Computed values

DD-PBE0 run on an O vacancy holding two H in amorphous In-Ga-Zn oxide (In:Ga:Zn = 1:3:6), mean over sites (remark: a learned potential made the glass; not checked against measurements) finished: transition level below conduction band (+2/0) = 0.20 eV, transition level below conduction band (+2/0, after any downhill hop at each charge) = 0.28 eV